First-principles data

With optB86b-vdW on r²SCAN geometries, we obtain for vacancy-assisted gallium migration in cubic hafnium carbide (HfC) [Fm3̄m] (substitutional on the Hf site, paired with V_Hf) (remark: not checked against measurements; a lower resting form isn't counted; a lower path may be missing; activation energies built on it missed their lab check) a barrier to long-range 3D migration of 4.47 eV and a maximum saddle-point energy of the dopant-moving jumps, with the lowest dopant–vacancy pair as zero of 2.13 eV. With DFT-r2SCAN, we obtain for interstitial gold diffusion in zinc-blende ZnS [F4̄3m] (path: the lowest for long-range travel, charge +1) (remark: not checked against measurements) a migration energy ΔE_m of 0.74 eV, a migration volume ΔV_m = ∂E_m/∂P of -4.8 Å^3, a biaxial strain sensitivity of the activation energy for migration, (001) plane, tension positive, signed minimum over orientations of 10 meV/%, a maximum ∂E_m/∂ε_biax over orientations, (001) plane, tensile strain positive of 23 meV/%, a minimum strain derivative of the migration barrier over orientations, uniaxial stress along [110] (tensile strain positive) of -37 meV/% and a largest (most positive) strain coefficient of the migration energy among orientations, under uniaxial tension along [110] of 48 meV/%. With optB86b-vdW on r²SCAN geometries, we obtain for vacancy-assisted platinum migration in hexagonal titanium silicon carbide (Ti₃SiC₂) [P6₃/mmc] (substitutional on the Si site, paired with V_Si) (remark: not checked against measurements; activation energies built on it missed their lab check) an in-plane migration barrier, (001) plane of 0.67 eV and a maximum saddle-point energy of the dopant-moving jumps, with the lowest dopant–vacancy pair as zero of 0.06 eV. Calculations on vacancy-assisted vanadium migration in tetragonal copper dialuminide (CuAl₂) [I4/mcm] (substitutional on the Al site, paired with V_Al) with RPBE on r²SCAN geometries (remark: not checked against measurements; an upper bound; activation energies built on it missed their lab check) yield an in-plane migration barrier, (110) plane of 1.21 eV, an upper bound on the barrier to 3D long-range migration, E_m of 2.04 eV and a maximum saddle-point energy of the dopant-moving jumps, with the lowest dopant–vacancy pair as zero of 1.15 eV. Calculations on vacancy-assisted iridium migration in trigonal ditungsten carbide (W₂C) [P3̄1m] (substitutional on the W site, paired with V_W) with optB86b-vdW on r²SCAN geometries (remark: not checked against measurements; activation energies built on it missed their lab check) yield a migration barrier E_m (∥ [001]) of 2.84 eV, an upper bound on the barrier to 3D long-range migration, E_m of 3.02 eV and a maximum saddle-point energy of the dopant-moving jumps, with the lowest dopant–vacancy pair as zero of 2.08 eV. Calculations on diffusion of the interstitial C along the coincidence interface of tetragonal WSi2(110) with Si-terminated 3C-SiC(111) (matched at 4:9 surface cells, rotated by 0.2°, SiC strained by -1.7% and -2.5%) with DFT-PBEsol (remark: the same calculation in r2SCAN missed its lab check; an idealized interface) yield a ΔE_m ([1̄11]) of 1.96 eV, an in-plane diffusion barrier ⊥ [1̄11] of 1.96 eV, a lowest-direction migration energy relative to bulk of 1.03 eV and a migration barrier in the easiest direction minus the bulk's, plus the segregation energy of -2.89 eV. Calculations on vacancy-assisted calcium migration in cubic iridium (Ir) [Fm3̄m] (substitutional on the Ir site, paired with V_Ir) with RPBE on r²SCAN geometries (remark: not checked against measurements) yield a barrier to long-range 3D migration of 2.30 eV, a maximum saddle-point energy of the dopant-moving jumps, with the lowest dopant–vacancy pair as zero of 0.61 eV and a binding energy of the solute–vacancy pair (positive values mean binding) of 0.35 eV. Calculations on Fe migration by the interstitial mechanism in Ta2AlC [P63/mmc] with DFT-r2SCAN (remark: not checked against measurements) yield an in-plane migration barrier, (001) plane of 0.45 eV, an upper bound on the barrier to 3D long-range migration, E_m of 6.27 eV and a highest saddle-point energy along the Fe diffusion path relative to bulk Fe of 2.14 eV. With RPBE on r²SCAN geometries, we obtain for vacancy-assisted rhenium migration in cubic trinickel silicide (Ni₃Si) [Pm3̄m] (substitutional on the Ni site, paired with V_Ni) (remark: not checked against measurements; activation energies built on it missed their lab check) a barrier to long-range 3D migration of 1.06 eV and a maximum saddle-point energy of the dopant-moving jumps, with the lowest dopant–vacancy pair as zero of 1.06 eV. With DFT-r2SCAN, we obtain for interstitial beryllium diffusion in hexagonal niobium disilicide (NbSi₂) [P6₂22] (remark: not checked against measurements) a migration barrier E_m (∥ [100]) of 1.70 eV, a barrier to long-range 3D migration of 2.02 eV and a highest saddle-point energy along the Be diffusion path relative to bulk Be of 2.98 eV. With optB86b-vdW on r²SCAN geometries, we obtain for vacancy-assisted ruthenium migration in cubic purple plague (AuAl₂) [Fm3̄m] (substitutional on the Al site, paired with V_Al) (remark: not checked against measurements; an upper bound; activation energies built on it missed their lab check) a barrier to long-range 3D migration of 2.28 eV and a maximum saddle-point energy of the dopant-moving jumps, with the lowest dopant–vacancy pair as zero of 1.87 eV. With PBEsol on r²SCAN geometries, we obtain for interstitial nickel diffusion in hexagonal niobium nitride (NbN) [P6̄m2] (remark: not checked against measurements) an in-plane migration barrier, (001) plane of 3.89 eV, an upper bound on the barrier to 3D long-range migration, E_m of 4.11 eV and a highest saddle-point energy along the Ni diffusion path relative to bulk Ni of 9.65 eV. Calculations on vacancy-assisted rhenium migration in hexagonal vanadium aluminum carbide (V₂AlC) [P6₃/mmc] (substitutional on the Al site, paired with V_Al) with DFT-r2SCAN (remark: not checked against measurements; activation energies built on it missed their lab check) yield an in-plane migration barrier, (001) plane of 1.51 eV and a maximum saddle-point energy of the dopant-moving jumps, with the lowest dopant–vacancy pair as zero of 1.51 eV. Calculations on diffusion of the F interstitial or interstitialcy along the Σ5 (310)[001] symmetric tilt grain boundary in rock-salt TiN with DFT-PBEsol (remark: not checked against measurements; may depend on the cell's width) yield a ΔE_m ([13̄0]) of 2.79 eV, a lowest-direction migration energy relative to bulk of 1.07 eV and a migration barrier in the easiest direction minus the bulk's, plus the segregation energy of -4.15 eV. With optB86b-vdW on r²SCAN geometries, we obtain for vacancy-assisted indium migration in tetragonal niobium trialuminide (NbAl₃) [I4/mmm] (substitutional on the Al site, paired with V_Al) (remark: not checked against measurements; activation energies built on it missed their lab check) an in-plane migration barrier, (001) plane of 0.83 eV, an upper bound on the barrier to 3D long-range migration, E_m of 1.35 eV and a maximum saddle-point energy of the dopant-moving jumps, with the lowest dopant–vacancy pair as zero of 0.76 eV. Calculations on vacancy-assisted sodium migration in trigonal divanadium nitride (V₂N) [P3̄1m] (on the V sublattice, in a pair with one V vacancy) with PBEsol on r²SCAN geometries (remark: not checked against measurements; activation energies built on it missed their lab check) yield a barrier to long-range 3D migration of 3.32 eV and a maximum saddle-point energy of the dopant-moving jumps, with the lowest dopant–vacancy pair as zero of 1.62 eV. Calculations on diffusion of the interstitial O along the coincidence interface of Si-terminated NiSi2(111) with Ti-terminated TiN(111) (matched at 7:12 surface cells, rotated by 10.9°, TiN strained by -2.8% and -2.8%) with RPBE (remark: the same calculation in r2SCAN missed its lab check; an idealized interface) yield a ΔE_m ([1̄01]) of 1.12 eV, a ΔE_m ([12̄1]) of 1.12 eV, a lowest-direction migration energy relative to bulk of 0.28 eV and a migration barrier in the easiest direction minus the bulk's, plus the segregation energy of -1.49 eV. With optB86b-vdW on r²SCAN geometries, we obtain for v_Os migration in cubic OsAl [Pm3̄m] (self-diffusion) (remark: not checked against measurements; an upper bound; activation energies built on it missed their lab check) a barrier to long-range 3D migration of 2.78 eV. Calculations on interstitial vanadium diffusion in orthorhombic dinickel silicide (Ni₂Si) [Pnma] (lattice parameters b < a < c) with PBEsol on r²SCAN geometries (remark: not checked against measurements) yield a migration barrier E_m (∥ [010]) of 1.16 eV, a barrier to long-range 3D migration of 1.49 eV and a highest saddle-point energy along the V diffusion path relative to bulk V of 4.73 eV. With RPBE, we obtain for diffusion of the interstitial N in bulk Al3Sc (remark: the same calculation in r2SCAN missed its lab check) an activation barrier for migration of 0.90 eV. Calculations on diffusion of the Ni vacancy along the Σ5 (310)[001] symmetric tilt grain boundary in fluorite NiSi2 with DFT-r2SCAN (remark: not checked against measurements) yield a ΔE_m ([001]) of 1.74 eV, a ΔE_m ([13̄0]) of 2.83 eV, a lowest-direction migration energy relative to bulk of -0.49 eV and a migration barrier in the easiest direction minus the bulk's, plus the segregation energy of -1.63 eV. With optB86b-vdW on r²SCAN geometries, we obtain for vacancy-assisted platinum migration in hexagonal vanadium nitride (VN) [P6̄m2] (on the V sublattice, in a pair with one V vacancy) (remark: not checked against measurements; a structure wasn't relaxed in its final electronic state; activation energies built on it missed their lab check) an in-plane migration barrier, (001) plane of 3.18 eV, an upper bound on the barrier to 3D long-range migration, E_m of 3.18 eV and a maximum saddle-point energy of the dopant-moving jumps, with the lowest dopant–vacancy pair as zero of 2.97 eV. With DFT-r2SCAN, we obtain for vacancy-mediated diffusion of substitutional W paired with a vacancy on the Rh sublattice along the Σ3 (112)[11̄0] symmetric tilt boundary of CsCl-type RhAl (remark: not checked against measurements) a ΔE_m ([11̄0]) of 3.74 eV. Calculations on interstitial manganese diffusion in hexagonal molybdenum monocarbide (MoC) [P6̄m2] with RPBE on r²SCAN geometries (remark: not checked against measurements) yield an in-plane migration barrier, (001) plane of 1.41 eV, an upper bound on the barrier to 3D long-range migration, E_m of 3.21 eV and a highest saddle-point energy along the Mn diffusion path relative to bulk Mn of 7.13 eV.